First-principles data

We ran TM on TaNbNi2Si2 in Pmn21, #31 (remark: doubtful: it includes the strain energy of another functional's geometry) and found that its excess enthalpy over a mechanical mixture of Pnma NbNiSi and Pnma TaNiSi is -1.174 meV/atom.